With r2SCAN+rVV10, we obtain for ZnEt2 adsorbed on amorphous Al2O3 with 7.2 OH per nm² (molecular adsorption, coverage 0.45 nm⁻²) (remark: one small patch, and a learned potential made the glass; the surface is metastable, as it has a lower form; at best metastable, as a reacted form is lower in r2SCAN+rVV10) a shortest bond from adsorbate Zn to surface O of 2.32 Å and a largest change in Zn-C bond length on adsorption of 0.037 Å. Calculations on ZnEt2 adsorbed on bare bixbyite In2O3(111) (molecular adsorption, coverage 0.56 nm⁻²) with r2SCAN+rVV10 (remark: at best metastable, as a reacted form is lower in r2SCAN+rVV10) yield a shortest bond from adsorbate Zn to surface O of 2.13 Å and a largest change in Zn-C bond length on adsorption of 0.062 Å. Calculations on ZnEt2 adsorbed on bare rutile SnO2(110) (molecular adsorption, coverage 0.78 nm⁻²) with r2SCAN+rVV10 (remark: the gap nearly closes, so it's sensitive to the cell and method; at best metastable, as a reacted form is lower in r2SCAN+rVV10) yield a shortest bond from adsorbate Zn to surface O of 2.02 Å, a largest change in Zn-C bond length on adsorption of 0.174 Å, a largest change in C-C bond length on adsorption of -0.040 Å and a largest change in C-H bond length on adsorption of 0.015 Å. Calculations on ZnEt2 adsorbed on bare MgO(100) (molecular adsorption, coverage 0.71 nm⁻²) with r2SCAN+rVV10 yield a shortest bond from adsorbate Zn to surface O of 2.12 Å and a largest change in Zn-C bond length on adsorption of 0.053 Å.